Calculated properties

## PdCoO$_2$ delafossite, +2.4% shear strain between [11-20] and [1-100]
r2SCAN+rVV10 results
density of states within about 0.2 eV of the Fermi level: 0.123 states/eV per atom
energy relative to the unstrained cell: 1.736 meV/atom
shear stress: 2.416 GPa

## hexagonal Ta$_3$Co$_2$In$_3$ intermetallic (P$\bar{6}$2m, hexagonal)
DFT-HSE06 results
density of states within about 0.2 eV of the Fermi level: 0.301 states/eV per atom
spin polarisation near the Fermi level: 37.56 %
largest spin moment on one atom: 1.534 μB